First-principles data

## low-density non-crystalline InGaZnO$_4$ (mass density 5.24 g/cm³), O atom (bonded to 1 In and 2 Zn; to 1 In and 3 Zn without the defect; 3.65 Å from the defect) at interstitial H (charge +1; as a hydroxyl; nearest metals Zn at 2.7 Å, Zn at 2.7 Å, Zn at 2.7 Å, Zn at 3.5 Å and In at 3.8 Å)
LAK on r²SCAN geometries results
remark: such values missed their lab check; a learned potential made the glass
C_Q(¹⁷O): 3.82 MHz